formula & system & method & remark & result \\
\hline
complex of one oxygen vacancy and 2 fluorine atoms near the a-HfO$_{2}$/a-SiO$_{2}$ interface & 2.7 Å into the amorphous HfO2 from interface 1 & HISS & one site in one model; includes a wider rearrangement of the stack; a lower structure may be missing; not checked against measurements & total binding energy with respect to 2 isolated F atoms (positive = stable), with the charge state held at +2 5.91 eV; binding energy of 2 F relative to free atoms (positive = bound), with the Fermi level at the valence band maximum of amorphous HfO$_{2}$ 5.91 eV; E$_{b}$ relative to 2 free F atoms (positive if bound), E$_{F}$ at midgap of a-HfO$_{2}$ 9.06 eV \\
complex of one oxygen vacancy and 2 fluorine atoms near the a-La$_{2}$O$_{3}$/a-HfO$_{2}$ interface & 0.5 Å into the amorphous HfO2 from interface 1 & HISS & one site in one model; includes a wider rearrangement of the stack; not checked against measurements & total binding energy with respect to 2 isolated F atoms (positive = stable), with the charge state held at 0 13.47 eV; binding energy of 2 F relative to free atoms (positive = bound), with the Fermi level at the conduction band minimum of amorphous La$_{2}$O$_{3}$ 12.66 eV \\
an S vacancy with added 2 F near the interface of amorphous HfO2 on monolayer MoS2 & 1.5 Å into the monolayer MoS2 from interface 1 & HISS & one site in one model; not checked against measurements & total binding energy with respect to 2 isolated F atoms (positive = stable), with the charge state held at 0 8.31 eV; total binding energy with respect to 2 isolated F atoms (positive = stable), with the charge state held at -2 7.85 eV; binding energy (positive if bound) relative to 2 free F atoms (Fermi level at mid-gap of monolayer MoS2) 8.31 eV; binding energy (positive if bound) relative to 2 free F atoms (Fermi level at the CBM of monolayer MoS2) 7.94 eV \\
As vacancy decorated with 2 F near the interface of Al$_{2}$O$_{3}$ on an Ga-terminated GaAs(001) substrate & 1.7 Å into the GaAs from interface 1, the upper cation-terminated (001) face of GaAs against Al2O3 & HISS & one site in one model; the defect moves or rebonds away from this site; includes a wider rearrangement of the stack; not checked against measurements & total binding energy with respect to 2 isolated F atoms (positive = stable), with the charge state held at 0 9.97 eV \\
O vacancy with added 2 F near the interface of SiO2 on Si(001) (model 2) & 5.2 Å into the amorphous SiO2 from interface 1 & r2SCAN & one site in one model; not checked against measurements & total binding energy with respect to 2 isolated F atoms (positive = stable), with the charge state held at 0 11.67 eV; E$_{b}$(2 F), free-atom reference, positive if bound, E$_{F}$ at E$_{V}$(Si) 11.67 eV; binding energy vs. 2 free F atoms (bound if > 0), Fermi energy at the centre of the Si gap 11.67 eV; energy to remove 2 F atoms to the free-atom limit, Fermi level at the bottom of the Si conduction band 11.67 eV \\